First-principles data

Cs2Pt4Ge3Si (Pnma) | r²SCAN | rigidity modulus: 22 GPa | Young's modulus: 55 GPa
Ba4Cu3O6(O2) (Cmcm) | r²SCAN | rigidity modulus: 35 GPa | Young's modulus: 93 GPa
Re4RuC3 (P-6m2) | r²SCAN | rigidity modulus: 222 GPa | Young's modulus: 562 GPa
Hf2V3N5 (C2/m) | r²SCAN | rigidity modulus: 175 GPa | Young's modulus: 426 GPa
HfGeSi (Cmcm) | r²SCAN | rigidity modulus: 88 GPa | Young's modulus: 216 GPa
Lu2ZnSe4 (P-3m1) | r2SCAN+rVV10 | rigidity modulus: 30 GPa | Young's modulus: 79 GPa
RuRh (P-3m1) | r²SCAN | rigidity modulus: 142 GPa | Young's modulus: 370 GPa
Li3VSe4 (I-42m) | r2SCAN+rVV10 | rigidity modulus: 8 GPa | Young's modulus: 23 GPa
Cu2ZnSnTe2Se2 (C2) | r2SCAN+rVV10 | rigidity modulus: 25 GPa | Young's modulus: 66 GPa
Bi3NbO8 (P-1) | r²SCAN | rigidity modulus: 55 GPa | Young's modulus: 141 GPa
Pt4Sn5 (P63/mmc) | r²SCAN | rigidity modulus: 42 GPa | Young's modulus: 114 GPa
NH4Cd2ClF4 (Pmmn) | r²SCAN | rigidity modulus: 12 GPa | Young's modulus: 34 GPa
zinc silicon nitride (ZnSiN2) (I-42d) | r²SCAN | rigidity modulus: 128 GPa | Young's modulus: 321 GPa
Rb2Cu3O4 (C2/m) | r2SCAN+U+rVV10 | rigidity modulus: 22 GPa | Young's modulus: 58 GPa
CaPd6Ag (P4/mmm) | r²SCAN | rigidity modulus: 40 GPa | Young's modulus: 108 GPa
LuHfN2 (R-3m) | r²SCAN | rigidity modulus: 179 GPa | Young's modulus: 428 GPa
MgHg3S4 (I-42m) | r2SCAN+rVV10 | rigidity modulus: 15 GPa | Young's modulus: 40 GPa
hafnium titanate (HfTiO4) (P-1) | r²SCAN | rigidity modulus: 75 GPa | Young's modulus: 199 GPa
MoAlB4 (P6/mmm) | r²SCAN | rigidity modulus: 145 GPa | Young's modulus: 363 GPa
beryllium silicon nitride (BeSiN2) (P41212) | r²SCAN | rigidity modulus: 158 GPa | Young's modulus: 385 GPa
Cs2CaMgCl6 (Fm-3m) | r2SCAN+rVV10 | rigidity modulus: 20 GPa | Young's modulus: 50 GPa
Mn5Si3C (P63/mcm) | r²SCAN | rigidity modulus: 104 GPa | Young's modulus: 257 GPa
CsZr5N6 (P-3m1) | r2SCAN+rVV10 | rigidity modulus: 101 GPa | Young's modulus: 256 GPa
ScTi2O (P4/nmm) | r²SCAN | rigidity modulus: 50 GPa | Young's modulus: 133 GPa
RbSm2CuS4 (Cmcm) | r2SCAN+rVV10 | rigidity modulus: 33 GPa | Young's modulus: 83 GPa
Ba3Ga2N4 (Pnna) | r²SCAN | rigidity modulus: 32 GPa | Young's modulus: 84 GPa
Sr4Ti4O11 (Amm2) | r²SCAN | rigidity modulus: 93 GPa | Young's modulus: 234 GPa
GdFeO3 (Pnma) | r²SCAN | rigidity modulus: 85 GPa | Young's modulus: 221 GPa
Pb12Ti11TcO35F (P1) | r²SCAN | rigidity modulus: 45 GPa | Young's modulus: 112 GPa
Ca2GdTaO6 (P21) | r²SCAN | rigidity modulus: 69 GPa | Young's modulus: 179 GPa
Sr8Ti7O20(O2)2 (P-1) | r2SCAN+U | rigidity modulus: 88 GPa | Young's modulus: 221 GPa
CuHg2Be2GaTe6 (P21) | r2SCAN+rVV10 | rigidity modulus: 25 GPa | Young's modulus: 64 GPa